PBE0 predicts that HgPbTe₂ in No. 115 has a cell volume per atom of 41.5 A^3/atom. r2SCAN+SOC gives CdCu₂S₄Si in No. 39 (remark: doubtful: it includes the strain energy of another functional's geometry) an energy difference ΔE with respect to the I4̄2m ordered configuration of 136.5 meV per atom. HSE06 predicts that O₃ScV in No. 194 has a calculated E_gap of 2.87 eV. PBEsol+DMFT gives In₃Ni₄SbSn₂ in No. 156 (-3.6% equibiaxial strain in (0001), other strain components zero) a maximum PM-phase persistent d-shell moment of 0.040 Bohr magnetons, a maximum instantaneous local moment of a d shell of 0.949 Bohr magnetons and a mass enhancement factor of 1.136.